At the HSE06-D3(BJ)//r²SCAN+rVV10 level, the reaction Ru(dmbd)(CO)3 → Ru(dmbd)(CO)2* + CO (Ru(dmbd)(CO)3 = tricarbonyl(2,3-dimethylbutadiene)ruthenium) at a full inhibitor layer of bis(dimethylamino)dimethylsilane (bound by SiMe2(NMe2)2 + H* → SiC4H12N* + C2H7N; 0.7 per nm²) on methylated amorphous SiO2 as a model for SiOCH, with 2.8 Si–CH3 nm⁻² and 1.4 OH nm⁻² (1.45 nm² cell) (remark: not checked against measurements; from a constrained structure, not a true saddle; one patch of a glass that a learned potential made; the constraint may raise the top; the slab may have a lower form; the true top may be higher) shows a transition-state energy (relative to the separated reactants) of 2.28 eV, an activation barrier (from the adsorbed state) of 2.94 eV and a shift of the transition-state energy by the inhibitor (inhibited less uninhibited surface, each at its best site) of 1.32 eV.
At the RPBE//r²SCAN+rVV10 level, the reaction Ru(EtCp)2 → C14H17Ru* + H* (by C-H scission, with the H going to the surface's O; Ru(EtCp)2 = bis(ethylcyclopentadienyl)ruthenium) on (2×2) oxygen-covered Ru(0001) surface (¼ ML in threefold hcp sites) (1.01 nm² cell) (remark: r2SCAN+rVV10 missed its lab check on barriers; a higher saddle may lie on the way; the saddle covers only part of the step) shows a transition-state energy (relative to the separated reactants) of 1.43 eV.
According to rev-vdW-DF2//r²SCAN+rVV10, the reaction MoO2Cl2 → MoOCl2* + O* at a full inhibitor layer of acetylacetone (enol) (bound by Hacac → C5H7O2* + ½ H2; 2.7 per nm²) on W(110) (clean surface) (1.48 nm² cell) (remark: not checked against measurements; from a constrained structure, not a true saddle; the top may be a constrained point on the way into the layer) has a transition-state energy (relative to the separated reactants) of -0.03 eV and a shift of the transition-state energy by the inhibitor (inhibited less uninhibited surface, each at its best site) of 4.34 eV.